hexagonal Ti₂AlC (P6₃/mmc), one B atom captured by the C monovacancy / RPBE on rescaled r²SCAN geometries (remark: not checked against measurements) / log₁₀ cv for 50% B trapping at 100 °C (cv in vacancies per host atom): -25.8 / log₁₀ cv for 50% B trapping at 400 °C (cv in vacancies per host atom): -14.2 / log₁₀ cv for 50% B trapping at 800 °C (cv in vacancies per host atom): -8.8
orthorhombic BiReO₄ (Cmcm), r2SCAN-relaxed structure, a < c < b / r²SCAN+SOC / average Fermi velocity: 5.81 ×10⁵ m/s
pristine (001) facet of C54-type TiSi₂, Cl atom (bonded to Si, and to Ti of the surface; one of 2 alike) of intact adsorbed SiCl4, θ = 0.64 nm⁻² / RPBE ΔSCF on r²SCAN+rVV10 geometries (remark: its lab check passed, but had no case like this; the thin slab distorts; the surface is metastable, as it has a lower form; at best metastable, as a reacted form is lower) / Cl 2p3/2 binding energy (referenced to the Fermi level, calibrated to one measured line): 200.86 eV
amorphous InGaZnO₄ with a low mass density of 4.75 g cm⁻³, In atom (neighbours O at 2.06, 2.12, 2.13, 2.18 and 2.20 Å; nearest metal Ga at 3.01 Å; 4.63 Å from the defect) at an O vacancy (charge +1; the missing O was bonded to 2 Ga and 1 Zn; nearest metals Ga at 1.7 Å, Ga at 1.9 Å, Zn at 2.3 Å, Ga at 3.6 Å and In at 3.8 Å) / DFT (r2SCAN) (remark: a learned potential made the glass; this form is never the stable one in HSE06) / s-channel spin population in the atom's projector augmented-wave sphere: 0.005 electrons / α minus β p-electron population in the atom's PAW sphere: 0.004 electrons / d contribution to the atomic spin moment inside the PAW sphere: 0.001 electrons